First-principles data

- otherwise H-saturated Si(001)(2×1), reaction SnH4(g) → SnH3* + H* (dissociative adsorption; SnH3 goes to the Ge atom and H to the Si atom) at the two atoms of one dimer (bare Si and bare Ge), 2.36 nm² slab cell: r²SCAN+rVV10 r(Sn-Ge), bond formed, in the product geometry 2.61 Å, r(H-Si), bond formed, in the product geometry 1.49 Å